First-principles data

compound, symmetry, method, remark, energy of formation [eV per atom]
B2AlInPAs3, #8, DFT (PBEsol), -, 0.08
titanium iridium cobalt germanide TiIrCoGe, #119, DFT (PBEsol), -, -0.60
zirconium nickel phosphide ZrNiP, #187, rSCAN, -, -1.27
SrZn2TeO6, R-3, r2SCAN meta-GGA, -, -1.83
intermetallic TaNbCuAl3, #160, r2SCAN meta-GGA, -, -0.46
Sc8Se7S5, C2, vdW-DF3-opt2, doubtful: it includes the strain energy of another functional's geometry, -1.91
lutetium osmium silicide LuOsSi3, #107, optPBE-vdW, -, -0.44
Hf3C2N, #139, SCAN, doubtful: it includes the strain energy of another functional's geometry, -1.46
BaVSbO6, #149, DFT (PBEsol), -, -2.23
intermetallic La3Zn2Sn2, #71, MACE-MPA-0 (machine-learned potential), -, -0.64
intermetallic ScHf5, #189, WC, doubtful: it includes the strain energy of another functional's geometry, -0.01
vanadium molybdenum nitride VMo2N3, #155, MS-PBEl, -, -0.50
ZrRuRh2B, P4/mmm, RPA@r2SCAN, -, -0.64
RbTl2NbSe4, I-42m, HSE06 hybrid DFT, -, -0.86
intermetallic Ba2NiZn, #160, DFT-LDA, -, -0.14
Fr2Au6Se3S, Cm, optPBE-vdW, -, -0.49